gaseous AsH2(SH), name: (sulfanyl)arsine / binary-encounter-Bethe (BEB) theory on Hartree-Fock orbitals with an ωB97M-V threshold (remark: not checked against measurements) / total electron-impact ionization cross section at 70 eV: 9.00 Å² / total electron-impact ionization cross section at 100 eV: 8.30 Å² / total electron-impact ionization cross section at 200 eV: 6.09 Å² / total electron-impact ionization cross section at 500 eV: 3.35 Å² / total electron-impact ionization cross section at 1000 eV: 1.98 Å²
gas-phase dissociation HfMe(OMe) → HfMe + OCH3 / CCSD(T)//ωB97X-D3(BJ) (remark: not checked against measurements) / 0 K bond dissociation energy: 5.29 eV
gaseous AlMe2(NHMe)⁺, doublet, cation of: dimethyl(methylamido)aluminium / ωB97X-D3(BJ) / distance from the aluminum centre to a ligand carbon atom: 1.918 Å / d(Al–N): 1.984 Å / C–Al–C angle: 143 ° / minimum C-Al-N angle: 108 ° / widest C–Al–N angle: 109 °
non-crystalline InGaZnO4, Ga atom (bonded to 5 O; 3.74 Å from the defect) at interstitial H (charge -1; as a hydroxyl; nearest metals Zn at 2.4 Å, Ga at 2.5 Å, Ga at 2.5 Å, In at 2.7 Å and Zn at 3.2 Å) / LAK on r2SCAN geometries (remark: such values missed their lab check; a learned potential made the glass; metals trap two of the electrons, and in HSE06 such forms are almost never as stable as charge +1; includes a lasting rearrangement of the glass; the sign means little, as η is near 1) / quadrupole interaction constant C_Q of the ⁷¹Ga nucleus: -12.1 MHz